Simulation summary

formula; space group; case; functional; remark; result
MnCo2Al; Fm-3m; -; optB88-vdW; -; "density of electronic states g(E) within roughly 0.4 eV on either side of the Fermi level 0.714 states/eV per atom; spin polarization near the Fermi level 69.63 %; max. atomic spin moment ms 2.619 μB"
HfZr2TiN4; P4mm; -; PBEsol; -; density of electronic states g(E) within roughly 0.4 eV on either side of the Fermi level 0.364 states/eV per atom
titanium aluminide; P3m1; neutral antisite aluminum on the titanium sublattice (site 5 of 5), periodic cell with 40 atoms; r2SCAN; -; density of electronic states g(E) within roughly 0.4 eV on either side of the Fermi level 0.805 states/eV per atom
YCuP; I4_1md; lutetium atom occupying an yttrium lattice site, 1 out of 10; rev-vdW-DF2; -; density of electronic states g(E) within roughly 0.4 eV on either side of the Fermi level 0.410 states/eV per atom
Sc2Ni4Pt4ZnAu; Pmm2; -; HSE06; -; density of electronic states g(E) within roughly 0.4 eV on either side of the Fermi level 0.407 states/eV per atom
Ti3Ir4In; P4/mmm; cadmium atom occupying an indium lattice site, 1 out of 4; MS1; -; density of electronic states g(E) within roughly 0.4 eV on either side of the Fermi level 0.516 states/eV per atom
Ta2CrB6; P6/mmm; carbon atom occupying a boron lattice site (site 1 of 2), 1 out of 24; PBEsol; -; "density of electronic states g(E) within roughly 0.4 eV on either side of the Fermi level 0.402 states/eV per atom; spin polarization near the Fermi level 25.55 %; total spin moment ms of the cell 7.127 μB; max. atomic spin moment ms 1.707 μB"
CaFe4Al8; I4/mmm; neutral iron vacancy, periodic cell with 26 atoms; r2SCAN; -; "density of electronic states g(E) within roughly 0.4 eV on either side of the Fermi level 0.469 states/eV per atom; spin polarization near the Fermi level -33.58 %; total spin moment ms of the cell 13.88 μB; max. atomic spin moment ms 2.299 μB"
SnGe2Si3C2; Pm; -; LDA; -; density of electronic states g(E) within roughly 0.4 eV on either side of the Fermi level 0.246 states/eV per atom
Hf5Ti3C8; P1; neutral C vacancy (site 7 of 8), 48-atom cell; HISS; -; density of electronic states g(E) within roughly 0.4 eV on either side of the Fermi level 0.110 states/eV per atom
Hf4Zr3N7; C2/m; neutral hafnium vacancy (site 2 of 2), periodic cell with 42 atoms; HSE06; -; density of electronic states g(E) within roughly 0.4 eV on either side of the Fermi level 0.232 states/eV per atom
YPd4P2; C2/m; nickel atom occupying a palladium lattice site (site 2 of 2), 1 out of 16; HISS; -; density of electronic states g(E) within roughly 0.4 eV on either side of the Fermi level 0.268 states/eV per atom
Ta2GaC MAX phase; -; cobalt atom occupying a tantalum lattice site, 1 out of 16; r2SCAN; -; density of electronic states g(E) within roughly 0.4 eV on either side of the Fermi level 0.370 states/eV per atom
AuGa; Pnma; Si substituting for Ga, 6.25% Si; r2SCAN; -; density of electronic states g(E) within roughly 0.4 eV on either side of the Fermi level 0.263 states/eV per atom
Ti2RuRh; Fm-3m; neutral ruthenium vacancy, periodic cell with 32 atoms; HSE06; -; density of electronic states g(E) within roughly 0.4 eV on either side of the Fermi level 0.629 states/eV per atom
AlB2-type vanadium diboride; -; tungsten atom occupying a vanadium lattice site, 12.5% W doping; PBEsol; -; density of electronic states g(E) within roughly 0.4 eV on either side of the Fermi level 0.391 states/eV per atom
NbW3Se8; Pmm2; -; HSE06+D3(BJ); -; density of electronic states g(E) within roughly 0.4 eV on either side of the Fermi level 0.194 states/eV per atom
MgTaRuCo; F-43m; neutral tantalum vacancy, periodic cell with 32 atoms; TM; -; density of electronic states g(E) within roughly 0.4 eV on either side of the Fermi level 0.556 states/eV per atom
La2AuIn8; P4/mmm; platinum atom occupying a gold lattice site, 1 out of 4; HSE06; -; density of electronic states g(E) within roughly 0.4 eV on either side of the Fermi level 0.361 states/eV per atom
Pd2AuTe6; P-31m; -; HSE12s; -; density of electronic states g(E) within roughly 0.4 eV on either side of the Fermi level 0.461 states/eV per atom
NbTeS; Cm; -; r²SCAN+D3(BJ); -; density of electronic states g(E) within roughly 0.4 eV on either side of the Fermi level 0.820 states/eV per atom
Co2Pt; I4/mmm; neutral antisite platinum on the cobalt sublattice, periodic cell with 27 atoms; r2SCAN; -; "density of electronic states g(E) within roughly 0.4 eV on either side of the Fermi level 0.821 states/eV per atom; spin polarization near the Fermi level -62.55 %; total spin moment ms of the cell 35.41 μB; max. atomic spin moment ms 1.975 μB"
Co2Rh3NiAl6; Immm; -; v2-sregTM; doubtful: the average over energy may be far from the value at the Fermi level itself, and can even change the other way; density of electronic states g(E) within roughly 0.4 eV on either side of the Fermi level 0.474 states/eV per atom
YPd5Ga; P4/mmm; tin atom occupying a gallium lattice site, 1 out of 4; PBEsol; -; density of electronic states g(E) within roughly 0.4 eV on either side of the Fermi level 0.398 states/eV per atom